In-Ga-Zn oxide (amorphous, 2:3:1 metal atomic ratio), In atom (neighbours O at 2.03, 2.09, 2.11, 2.13 and 2.43 Å; nearest metal Ga at 3.14 Å; 2.42 Å from the defect) at an O vacancy (charge +1; the missing O was bonded to 2 In, 1 Ga and 1 Zn; nearest metals Zn at 1.6 Å, In at 1.9 Å, In at 2.4 Å, Ga at 2.6 Å and Ga at 3.7 Å) / DFT-r2SCAN (remark: a learned potential made the glass; it may ionize in a larger cell; this form is never the stable one in HSE06) / site-projected s spin magnetisation (PAW sphere): 0.003 electrons / p contribution to the atom's net spin in its projector augmented-wave (PAW) sphere: -0.001 electrons / d component of the site-projected spin magnetisation (PAW sphere): 0.000 electrons
a Ge dangling bond (backed by three O) near the interface of nitrided GeO2 on Ge(001), 5.1 Å into the amorphous GeO2 from interface 1, total charge 0, reaction: Ge• + H2 → Ge-H + H / LC-ωPBE (remark: one path at one site in one model; the end was held apart, and is no minimum; not checked against measurements) / total-energy change from initial to final state: 0.83 eV
amorphous InGaZnO4 of low density (4.75 g/cm³), 10 non-hydroxyl O atoms (those within 4 Å of the defect) at interstitial H (charge -1; as a hydroxyl; nearest metals Zn at 2.4 Å, In at 2.5 Å, Zn at 2.5 Å, Zn at 2.9 Å and Ga at 3.1 Å) / DFT-r2SCAN (remark: not checked against measurements; a learned potential made the glass; metals trap two of the electrons, and in HSE06 such forms are almost never as stable as charge +1; without the cell's charged background, about 0.2 eV higher per unit of positive charge) / average initial-state O 1s core-level binding energy shift relative to the same atoms in the defect-free structure: 0.04 eV
α-cristobalite SiO2(101) with 4.9 single silanols per nm², C atom (in C11H13Hf; bonded to 3 H and Hf) of the adsorbed product of the step O-H* + HfCp2Me2 → O-Hf(C5H5)2Me* + CH4, coverage 0.61 per nm² / r2SCAN on r2SCAN+rVV10 geometries (remark: the product may have lower forms) / C Bader charge (ground state): -0.45 e / net Bader charge of the core-ionized carbon atom, core-hole charge included: -1.25 e / increase in the adsorbate's Bader electron population with the core hole (an overestimate of the charge transfer): 0.09